Simulation summary

With r²SCAN+U shifted to the HSE06 gap, we obtain for tetragonal MgMnInO$_4$ in P4$_1$22, no. 91 an optical absorption edge at 1 μm⁻¹ (direct transitions only) of 3.03 eV, a computed E$_{onset}$ − E$_g$ of 0.14 eV, an optical absorption edge at 10 μm⁻¹ (direct transitions only) of 4.92 eV, an absorption coefficient at 589 nm from direct transitions of 0.00 per μm and a theoretical maximum power conversion efficiency of a 0.5 μm thick solar cell from direct absorption of 2.9 %.
Calculations on Sr4Cu in Pm-3m with r2SCAN yield a d$_{NN}$(Sr–Cu) of 3.08 Å and a nearest-neighbour Sr–Sr distance of 4.36 Å.
Calculations on KTlHg2Cl6 in C2/c with r²SCAN+rVV10 yield a d$_{NN}$(Hg–Cl) of 2.38 Å, a d$_{NN}$(K–Cl) of 3.10 Å and a d$_{NN}$(Tl–Cl) of 3.10 Å.
With r2SCAN, we obtain for ZnTiO3 in P-1 an atomic volume of 14.1 A^3/atom.
With r²SCAN+U shifted to the HSE06 gap, we obtain for monoclinic CoScF$_5$ in C2/c, no. 15 a long-wavelength index of refraction of 1.50, an ε$_∞$ of 2.27, a n(589 nm) of 1.52, a long-wavelength Δn of 0.052, an optical birefringence at 589 nm of 0.056 and an Abbe value of 63.
Calculations on tetragonal Bi$_2$OS$_2$ in P4/nmm, no. 129 with r²SCAN+rVV10 yield a mean Bader charge on bismuth atoms of 1.58 e, a mean Bader charge on oxygen atoms of -1.23 e and a mean Bader charge on sulfur atoms of -0.97 e.
With r2SCAN, we obtain for Rb2Rh3S4 in Fmmm a Rb 4p orbital occupancy per atom of 6.0, a barycentre of the filled part of the Rb 4p band referenced to the valence band edge E$_v$ of -11.53 eV, a Rh 4d orbital occupancy per atom of 8.0, a barycentre of the filled part of the Rh 4d band referenced to the valence band edge E$_v$ of -2.54 eV, a S 3p orbital occupancy per atom of 4.6 and a barycentre of the filled part of the S 3p band referenced to the valence band edge E$_v$ of -3.81 eV.
Calculations on tetragonal CaYPt$_4$Si$_4$ in P4mm, no. 99 with r2SCAN yield an absorption cross section per unit volume of a small sphere in water from 400 to 700 nm of 25 μm²/μm³ and an absorption cross section per unit volume of a small sphere in water from 700 to 1350 nm of 5.6 μm²/μm³.
Calculations on Ca2Mg3In2 in C2/m with r2SCAN yield an absorption cross section per unit volume of a small sphere in water from 400 to 700 nm of 21 μm²/μm³ and an absorption cross section per unit volume of a small sphere in water from 700 to 1350 nm of 4.1 μm²/μm³.
Calculations on MgBi2 in I4/mmm with r²SCAN+rVV10 yield an avg. Bader vol. (Mg) of 7.3 Å^3 and an avg. Bader vol. (Bi) of 39.2 Å^3.
With r²SCAN+rVV10, we obtain for monoclinic CuCrTe$_4$ in P2/m, no. 10 a DOS at E$_F$ with SOC of 0.28 per eV per atom.
Calculations on Bi4Co6O19 in R3 with r²SCAN+U yield a computed E$_g$ (with SOC) of 0.00 eV.
With r²SCAN+rVV10, we obtain for orthorhombic BaNdAuSe$_2$S in Cmcm, no. 63 an energy spacing of the two uppermost valence bands of 0.10 eV.
With r²SCAN+rVV10, we obtain for BaSrTiS4 in P21/m an electron effective mass along the b axis of 0.98 m_0, an electron effective mass along c of 1.1 m_0 and an electron effective mass m* parallel to the reciprocal axis a* of 14 m_0.
Calculations on orthorhombic Ag$_2$RhF$_5$ in Cmcm, no. 63 with r2SCAN yield a ΔH$_f$ of -1.46 eV atom⁻¹.
Calculations on the 237Np Mössbauer spectrum of monoclinic NpPuO$_5$ in C2/c, no. 15 with r2SCAN yield a Np isomer shift relative to NpAl$_2$ of -25 mm/s.
With r2SCAN, we obtain for Pd4Pt5Cu2 in C2/m an ω$_p$ of 3.65 eV, a √⟨v_F²⟩ of 2.51 ×10⁵ m/s, an interconnect figure of merit ρλ of 11.0 ×10⁻¹⁶ Ω m², a minimum plasma energy ħω_p of 3.35 eV, a ħω_p (max) of 4.05 eV and a best-axis ρλ of 9.46 ×10⁻¹⁶ Ω m².
With r2SCAN, we obtain for tetragonal ScTi$_2$Al$_4$ in I4/mmm, no. 139 a nearest-neighbour Al–Al distance of 2.66 Å, a nearest-neighbour Ti–Ti distance of 2.71 Å and a d$_{NN}$(Sc–Al) of 2.88 Å.
With r2SCAN, we obtain for tetragonal La$_2$BC$_2$ in I4/mmm, no. 139 a size of the B NMR quadrupolar coupling C$_Q$ of 3.02 MHz, a maximum boron nuclear quadrupole resonance (NQR) frequency of 1.51 MHz, an electric field gradient V$_{zz}$ at C of -1.56 ×10²¹ V/m² and an asymmetry parameter of the electric field gradient at C of 0.00.
Calculations on epsilon-triiron carbide with r2SCAN yield a worst-axis ρ$_{0λ}$ of 15.4 ×10⁻¹⁶ Ω m² and a transport spin polarisation of 61 %.
With r2SCAN, we obtain for monoclinic Fe$_7$Ge$_3$ in C2/m, no. 12 a d$_{NN}$(Fe–Ge) of 2.51 Å.
With r²SCAN+U, we obtain for Bi2Ga2Cr2O9 in Pbam an atomic volume of 13.1 A^3/atom.
With r2SCAN, we obtain for monoclinic Lu$_5$Os$_2$O$_{12}$ in C2/m, no. 12 a conduction-band density-of-states effective mass of 7.6 m_0, a CB effective density of states at 300 K of 5.3e+20 cm⁻³, a ΔE to next CB (same spin) of 0.41 eV, a m$_h$ of 12 m_0, a hole density-of-states effective mass of 13 m_0 and an effective density of states in the valence band at 300 K of 1.1e+21 cm⁻³.
With r2SCAN, we obtain for tetragonal Hf$_2$TiRh in P4/mmm, no. 123 a shear modulus μ of 62.8 GPa, an E of 164 GPa, a Poisson's ratio σ of 0.31, a mass per unit volume of 11.4 g cm⁻³, a bulk modulus (K) of 143 GPa and a universal anisotropy index A^U of 0.04.